Calculated properties

Within HSE06 on r²SCAN geometries, an O atom (bonded to 2 In and 2 Zn; 2.75 Å from the defect) at an O vacancy holding one H (charge +1; as H on metal; the missing O was bonded to 3 In; nearest metals In at 1.9 Å, In at 2.2 Å, In at 2.3 Å, Ga at 2.9 Å and Ga at 3.5 Å) in amorphous phase of InGaZnO$_4$ (3 K/ps quench) (remark: such values missed their lab check; a learned potential made the glass) is found to have an electric quadrupole coupling constant C_Q of the O-17 nucleus of 4.06 MHz.